First-principles data

formula & space group & case & theory & remark & result \\
\hline
3C-SiC & #216 & Ga atom occupying a Si lattice site (Ga$_\text{Si}$), chemical potentials referenced to the elemental phases & rev-vdW-DF2 with HSE06 band edges & not checked against measurements & defect formation energy at mid-gap 2.34 eV; defect charge state q (E$_F$ at midgap) -1 e \\
pristine (001) facet of monoclinic-phase WO$_3$ & - & ordered monolayer of the sulfonic acid C18H38O3S (R-SO3H → RSO3* + H*, R = octadecyl, H* on a surface anion) & r²SCAN+rVV10 on rev-vdW-DF2 geometries & not checked against measurements; a small difference, which magnifies errors; at one density or more, protons moved, so the layer isn't quite the equation's product & reaction energy ΔE$_r$ per molecule inserted into the monolayer (from 1.84 to 3.69 molecules/nm², negative if downhill) -2.9 eV \\
gaseous TaH2Cl3 & - & name: trichlorodihydridotantalum & ωB97M-V//ωB97X-D3(BJ) & - & Ta 5d contribution to the orbital occupied by the extra electron at the optimized anion geometry 78 %; Cl 3p contribution to the orbital occupied by the extra electron at the optimized anion geometry 17 %; excess-electron MO fraction outside the free atoms' occupied AO shells (optimized anion) 6 %; root-mean-square orbital radius r$_{rms}$ of the excess electron (relaxed anion) 1.6 angstrom \\
Mo (110), bare & - & Mo(CO)6 adsorbed on a full inhibitor layer of 1-hexyne (bound by BuCCH → C6H9* + ½ H2; 5.9 per nm²), less one molecule per cell,, in-plane cell area 1.54 nm² & rev-vdW-DF2//r²SCAN+rVV10 & not checked against measurements & molecular adsorption energy (negative if bound) -0.34 eV \\
clean (100)-oriented tungsten surface & - & one impact of a neutral 15 eV He atom, incidence: normal, impact parameters: 1.08 Å (first-layer W) and 1.44 Å (W, 1.5 Å deep), slab temperature: 0 K, depth origin: topmost host atom, positive downward & r²SCAN molecular dynamics & one trajectory, not a mean & ΔPE at 16.4 fs 5.35 eV; ΔPE at 19.9 fs 9.02 eV; ΔPE at 28.6 fs 11.77 eV; ΔPE at 32.7 fs 4.04 eV; ΔPE at 41.2 fs 0.61 eV; ΔPE at 46.5 fs 0.70 eV \\
Ge,Ti-codoped polar orthorhombic Hf$_{0.5}$Zr$_{0.5}$O$_2$ (Pca2₁) with 6.25% Ge and 6.25% Ti on the cation sites & - & zero pressure, one Hf$_{14}$Zr$_{14}$Ge$_2$Ti$_2$O$_{64}$ SQS & LDA & not checked against measurements & mean optical dielectric constant 5.43 \\
the reaction MoO2Cl2* + SiI3* → MoO2Cl* + SiClI3* on Si-terminated Mo3Si(110) & - & - & harmonic transition-state theory on rev-vdW-DF2 & this method missed its lab check on barriers; close to its periodic image, so may depend on the cell's size; further bonds break past the saddle & 200 °C forward rate constant per site at unit coverages, log10(k/s⁻¹) 4.3; 300 °C forward rate constant per site at unit coverages, log10(k/s⁻¹) 5.8; 400 °C forward rate constant per site at unit coverages, log10(k/s⁻¹) 6.9; log10 of the reverse rate constant in s⁻¹ at 300 °C, per site at unit coverages 6.2 \\
wurtzite ZnO & P63mc & Au on Zn's site, charge -1, Au relaxed off the site & PBEsol & - & d(Au–O) for the 3rd–4th closest O atoms among the neighbours of Au and of its original site 2.57 angstrom; Au–O stretching force constant for the 3rd to 4th nearest O among the neighbors of Au and of its initial site 1.0 eV/Å² \\
Σ5 (210)[001] symmetric tilt CSL boundary in L1₂ Al$_3$Sc with Sc substituted by Cl & - & solute coverage of one atom per 1.12 nm² & PBEsol & not checked against measurements; the solute relaxes over 1 Å off that site & segregation energy at the most stable site, relative to a substitutional site in bulk Al$_3$Sc (negative = favorable segregation) -0.99 eV \\
amorphous Si$_3$N$_4$ with surface densities of 4.3 NH$_2$ and 4.3 NH per nm² & - & reaction N-H* + Ge2H6 → N-GeH3* + GeH4, cell footprint 1.16 nm², gas pressure set to 10 Pa & transition-state theory on HSE06-D3(BJ)//r²SCAN+rVV10 & not checked against measurements; its edge-sharing tetrahedra may be unusually reactive; one patch of a glass that a learned potential made; the slab has a lower form & Arrhenius activation energy for product desorption into the gas phase at 250 °C 0.29 eV; log10 of the desorption rate constant of the gaseous product in s⁻¹ at 250 °C 11.6 \\
the gas-phase dissociation Mg(CF3)Cl → Mg(CF3) + Cl & - & - & ωB97M-V//ωB97X-D3(BJ) & not checked against measurements & dissociation energy at 0 K 4.79 eV \\
bixbyite Y$_2$O$_3$ & - & interstitial F (F$_\text{i}$) & DD-RSH-CAM & - & shortest F–Y bond length, q = -1 2.33 angstrom \\
the sublimation 1/2 Al2(C9H10NO)2(Me)4(s) → AlC11H16NO(g) (C9H10NO has SMILES [O-]C1CCCc2cccnc21) & - & molecular crystal, space group C2, 1 formula unit per primitive cell, an ordered model of a disordered crystal & rev-vdW-DF2 & this method missed its lab check on differences between like compounds; this functional's sublimation energies depend on the pseudopotentials & sublimation energy at 0 K without ZPE 157.2 kJ mol⁻¹; sublimation enthalpy at 298 K, estimated as the static lattice energy magnitude minus 2RT 152.2 kJ mol⁻¹ \\
the gas-phase dissociative ionization e⁻ + SnH3 → SnH2 + H⁺ + 2 e⁻ & - & - & ωB97M-V//ωB97X-D3(BJ) & not checked against measurements & reaction threshold energy from thermochemistry at 0 K 15.49 eV \\
ZnGaInO$_4$ & #10 & S atom occupying an O lattice site (S$_\text{O}$), with an ordered cation distribution, O site with local environment 2 Ga + 2 Zn, mean neighbour distance 1.99 Å, net spin moment 1 μB when the charge is +3 and 0 μB when it is +2, in a metastable geometry when it is +3 & r²SCAN & one charge is never the lowest (negative U); an unsure charge correction; one charge would lose its carrier to a band; such barriers missed their lab check, and real ones can be far lower & classical electron trapping barrier from configuration-coordinate potential energy curves, defect charge +3 before capture 1.14 eV; classical activation energy for hole capture at charge +2, from the CC diagram 0.57 eV \\
α-cristobalite SiO2(101) with 4.9 single silanols per nm² & - & reaction O-SiH2(NEt2)* + H → O-SiH2(NEtCHMe)* + H2 (hydrogen abstraction by a radical; following O-H* + SiH2(NEt2)2 → O-SiH2(NEt2)* + HNEt2; the grafted Si is bonded to one O of the surface), 1.63 nm² cell & r²SCAN+rVV10 & - & H-H distance at the transition state (a bond that the reaction forms) 1.09 Å; saddle-point distance R(C···H) of the bond broken in the reaction 1.23 angstrom; TS imaginary frequency (lower bound) 763 1/cm \\